We ran HSE06+SOC on a Zn₀.₃₁₂₅Cd₀.₆₈₇₅S₀.₆₂₅Te₀.₃₇₅/GaSb heterostructure on GaSb(110) (remark: this method failed a lab check: barrier for electrons) and found that its conduction-band edge of GaSb above that of Zn₀.₃₁₂₅Cd₀.₆₈₇₅S₀.₆₂₅Te₀.₃₇₅ is 0.489 eV.
When cubic Cr(100)/tetragonal Sr₄P₂O(001) is calculated with r2SCAN+rVV10 with HSE06 band edges (remark: this method failed a lab check: a barrier's change between two metals on one substrate), the ΦBn is -0.07 eV and the ΦBp is 1.98 eV.
We ran r2SCAN+rVV10 with HSE06 band edges on P-4m2 AlInP2(100) [zincblende (110)] on Cm AlGa3N4(010) [wurtzite (11-20)] and found that its valence-band edge of AlInP₂ above that of AlGa₃N₄ is 1.36 eV and its conduction-band edge of AlInP₂ above that of AlGa₃N₄ is -0.18 eV.
When trigonal SrGeTeO₆(0001) covered by hexagonal WSe₂(0001) is calculated with r2SCAN+rVV10, the work per unit area to separate the interface into two free surfaces is 0.32 J/m2, the closest atomic contact across the interface is 3.13 Å and the dipole-induced potential shift at the interface is 0.43 eV.
When orthorhombic Ag₂O₃(010) covered by cubic VH₂(110) is calculated with r2SCAN+rVV10 (remark: this method failed a lab check: work of separation), the work per unit area to separate the interface into two free surfaces is 6.83 J/m2.
When I41/amd HfSiO4(101) on P63/mmc Co(0001) is calculated with r2SCAN+rVV10 (remark: this method missed its lab check), the out-of-plane static εr of the film is 11.6.
We ran r2SCAN+rVV10 on hexagonal MoC(101̄1) covered by orthorhombic TaIrTe₄(001) and found that its work per unit area to separate the interface into two free surfaces is 1.19 J/m2, its closest atomic contact across the interface is 2.72 Å and its work function difference (TaIrTe₄ minus MoC) is 0.61 eV.
We ran r2SCAN with HSE06 band edges on AlN(0001) contacted by YGa₂ (remark: this method failed its lab check) and found that its ΦBn is 2.32 eV and its ΦBp is 3.29 eV.
When an a-Tm₀.₉Ti₀.₁O₁.₅₅ gate dielectric on 4H-SiC is calculated with r2SCAN with hybrid band edges (remark: a learned potential made the glass; this method failed a lab check: barrier for electrons; 4f levels left out), the conduction band offset (Tm₀.₉Ti₀.₁O₁.₅₅ minus 4H-SiC) is 0.196 eV.
We ran r2SCAN with HSE06 band edges on Ta3Mn on amorphous Al2O3 (remark: a learned potential made the glass; doubtful) and found that its ΦBp is 4.381 eV.
We ran r2SCAN+rVV10 with HSE06 band edges on a film of rhombohedral AgScO₂(011̄2) on monoclinic Ag₂ZnSiS₄(010) and found that its valence-band edge of AgScO₂ above that of Ag₂ZnSiS₄ is -0.48 eV and its conduction-band edge of AgScO₂ above that of Ag₂ZnSiS₄ is 0.06 eV.
When AuAl2 on InP(110) is calculated with r2SCAN with HSE06 band edges (remark: this method failed a lab check: a barrier's change between two contacts on one III–V crystal; this method failed a lab check: a barrier's change between two nitrides or other such compounds on Si or Ge), the ΦBn is 0.04 eV and the ΦBp is 1.30 eV.
When hexagonal Tl(101̄0)/tetragonal Si₃Ge(210) [diamond structure (310)] is calculated with r2SCAN+rVV10 with HSE06 band edges (remark: this method failed a lab check: a barrier's change between two metals on one substrate), the ΦBn is 0.59 eV and the ΦBp is 0.24 eV.
We ran r2SCAN+rVV10 with HSE06 band edges on I41/amd Sn(100) on P21212 As2SO6(001) (remark: this method failed a lab check: a barrier's change between two metals on one substrate) and found that its ΦBn is 2.04 eV and its ΦBp is 3.68 eV.
When ZrSi2 on BeTe(001) is calculated with r2SCAN with HSE06 band edges (remark: this method failed a lab check: a barrier's change between two contacts on one III–V crystal; this method failed a lab check: a barrier's change between two nitrides or other such compounds on Si or Ge), the ΦBn is 1.43 eV and the ΦBp is 0.98 eV.
When IrSi on InAlP2(001) is calculated with r2SCAN, the interfacial energy σ is 1.26 J/m2.